Calculated properties

Q: What does r²SCAN give for Be substituting for In at the In-core 60° perfect dislocation in InP in F-43m, no. 216 (Burgers vector 1/2⟨110⟩, line along ⟨110⟩, glide plane (111), core structure: glide set, with a 5/7 ring and a single period, one defect per 16.7 Å of line) (remark: this method missed its lab check in Si; includes the potential of a charged line, which depends on the cell)?
A: The segregation energy to the dislocation for charge state -1, sign chosen so that positive means attraction is 0.50 eV.